DFT results

freestanding (111)-oriented ZrO2 thin film 5 cation layers thick, cut from the ferroelectric orthorhombic Pca2_1 phase, polar axis c, with 1 × (F⁻ added on the positive face and H⁺ added on the negative face) per 46 Å² cell; one-shot HSE06 on r2SCAN+rVV10 orbitals and geometries (remark: not checked against measurements; sensitive to the arrangement of H; the k-mesh can miss a band edge); EA (bulk band edge, positive polar face) 2.73 eV; electron affinity E_vac − EC (bulk EC, surface with negative bound polarization charge) 1.60 eV